First-principles data

Crystal, Space group, Method, Formation energy from the elements [eV atom⁻¹]
AlHoO₆Te, No. 163, r2SCAN meta-GGA, -2.6
AlCoLa₃, No. 12, r2SCAN meta-GGA, -0.1
cubic CaO₆Sr₂W, -, r2SCAN meta-GGA, -3.0
NNdO₄, No. 54, r2SCAN+rVV10, -1.9
KSbSnTe₃, No. 11, r2SCAN+rVV10, -0.5
C₂H₉GaN₂, No. 9, r2SCAN+rVV10, -0.1
In₂Zn, No. 225, r2SCAN meta-GGA, 0.0
CaO₆Pb₂Pt, No. 65, r2SCAN meta-GGA, -1.4
NaRb₂Sb₂Sc, No. 72, r2SCAN+rVV10, -0.8
C₁₉H₁₄Au₂Cl₂NP, No. 2, r2SCAN+rVV10, 0.0
GaIrRuZr, No. 216, r2SCAN meta-GGA, -0.8
InSnSe2, R-3m, r2SCAN+rVV10, -0.5